Q: What does r²SCAN give for Ca2La3Pd4 (P2_1/c)?
A: The average partial charge on calcium by Bader partitioning is 1.35 e, the average partial charge on lanthanum by Bader partitioning is 1.27 e and the average partial charge on palladium by Bader partitioning is -1.63 e.

Task: estimate the r²SCAN result for Cu2PtO4 (C2/m).
Answer: G-modulus 36.1 GPa, E-modulus 98.1 GPa, Poisson's ratio 0.36, ρ 8.26 g cm⁻³, bulk modulus B 102 GPa and universal anisotropy index A^U 4.3

Q: What does r²SCAN give for Cu8In3Sn (P3m1)?
A: The real part of the relative permittivity at 633 nm is -21 and the imaginary dielectric function ε2(633 nm) is 21.

Q: What does r2SCAN+rVV10 give for NiS6F2 (C2/m)?
A: The electron band mass is 1.40 m_e.

Q: What does r²SCAN give for US2O9 (P-1)?
A: The non-SOC r2SCAN band gap is 2.72 eV.

Q: What does r2SCAN+U give for Li2Cu2O(SO4)2 (P4_2/m)?
A: The Cu 3d orbital occupancy per atom is 9.2, the Cu 3d-band center vs. VBM (occupied states) is -3.12 eV, the S 3p orbital occupancy per atom is 1.2, the S 3p-band center vs. VBM (occupied states) is -6.69 eV, the O 2p orbital occupancy per atom is 5.0 and the O 2p-band center vs. VBM (occupied states) is -3.36 eV.

Task: estimate the r²SCAN result for Rb2Pb(OH)6 (R-3).
Answer: splitting of the top two valence bands 0.00 eV

Task: estimate the r²SCAN result for Ti4CrZn3 (P4/mmm).
Answer: N(EF) 0.51 per eV per atom

Q: What does HSE give for RbKHF (R3m)?
A: The calculated band-gap energy is 4.52 eV.

Task: estimate the r²SCAN result for GdCoSi (P4/nmm).
Answer: N(EF) 0.53 per eV per atom

Task: estimate the r²SCAN result for LaRh3Sn2 (P6mm).
Answer: 5d-projected local density of states at the Fermi level per eV per lanthanum atom 0.20, 4f-projected local density of states at the Fermi level per eV per lanthanum atom 0.029, 4d-projected local density of states at the Fermi level per eV per rhodium atom 0.30, 5s-projected local density of states at the Fermi level per eV per tin atom 0.017 and 5p-projected local density of states at the Fermi level per eV per tin atom 0.23

Task: estimate the r²SCAN result for CaCu2F6 (C2/m).
Answer: NN Cu–F separation 1.88 Å and NN Ca–F separation 2.25 Å

Task: estimate the r2SCAN shifted to the HSE06 gap+SOC result for TlPbI3 (Cmcm).
Answer: calculated absorption threshold measured from the band-gap energy 0.22 eV, E_onset (direct absorption, α = 10/μm) 2.58 eV, linear absorption coefficient (direct transitions, 589 nm) 0.72 per μm and ideal solar cell efficiency for a 0.5 μm thick absorber with direct absorption only 18.2 %

Q: What does r²SCAN give for Au2MnAl (P4/mmm)?
A: The average partial charge on gold by Bader partitioning is -1.32 e, the average partial charge on manganese by Bader partitioning is 0.96 e and the average partial charge on aluminum by Bader partitioning is 1.69 e.

Task: estimate the r2SCAN+rVV10 result for C16H11N2OP (P-1).
Answer: mean Bader basin volume V_Bader of C 11.0 Å3, mean Bader basin volume V_Bader of H 6.4 Å3, mean Bader basin volume V_Bader of P 5.1 Å3, mean Bader basin volume V_Bader of O 21.0 Å3 and mean Bader basin volume V_Bader of N 16.5 Å3

Q: What does r²SCAN give for Li2YPO (P4/mmm)?
A: The EFG Vzz (P) is 1.66 ×10²¹ V/m², the asymmetry parameter of the electric field gradient at P is 0.00, the EFG Vzz (O) is -1.49 ×10²¹ V/m², the asymmetry parameter of the electric field gradient at O is 0.00, the magnitude of CQ(O) is 0.921 MHz and the highest ν_NQR(O) is 0.276 MHz.

Task: estimate the r²SCAN result for SrRh6Se8 (R-3).
Answer: interband ε2 at 0.5 eV 25, interband ε2 at 0.75 eV 29, interband ε2 at 1 eV 18, interband ε2 at 1.25 eV 20, interband ε2 at 1.5 eV 19 and interband ε2 at 2 eV 18

Task: estimate the r²SCAN result for Mn2Pd8S (P4/mmm).
Answer: 3d-projected local density of states at the Fermi level per eV per manganese atom 0.17, 4d-projected local density of states at the Fermi level per eV per palladium atom 0.37 and 3p-projected local density of states at the Fermi level per eV per sulfur atom 0.46

Q: What does r2SCAN+rVV10 give for SrPaUS6 (P-31c)?
A: The modulus of the U atomic spin moment with SO coupling is 1.06 Bohr magnetons and the total spin moment (SOC included) is 0.92 μB per formula unit.

Q: What does r²SCAN give for Ti6TaAl3 (P2_1/m)?
A: The maximum integrated spin magnetization within an atomic sphere is 0.99 Bohr magnetons.

Q: What does HSE give for Suzuki phase Na6CdCl8?
A: The calculated Eg (direct) is 5.60 eV and the calculated band-gap energy (incl. SOC) is 5.60 eV.

Q: What does r²SCAN give for Zr5Mn (Cmmm)?
A: The bare plasma frequency ωpl is 3.48 eV, the root-mean-square Fermi velocity is 4.06 ×10⁵ m/s, the figure of merit ρ0λ is 17.6 ×10⁻¹⁶ Ω m², the ωp,min is 3.01 eV, the plasma frequency along the direction where it is highest is 3.98 eV and the product of bulk resistivity and mean free path (ρ0λ) along the optimal axis is 13.7 ×10⁻¹⁶ Ω m².

Q: What does HSE give for AgS2O6F2 (P-1)?
A: The calculated band-gap energy is 2.21 eV.

Task: estimate the r²SCAN result for LaYCo2Ga2 (P-3m1).
Answer: EFG Vzz (La) -11.5 ×10²¹ V/m², asymmetry parameter of the electric field gradient at La 0.36, magnitude of CQ(La) 57.4 MHz, highest ν_NQR(La) 12.1 MHz, EFG Vzz (Y) -4.95 ×10²¹ V/m² and asymmetry parameter of the electric field gradient at Y 0.01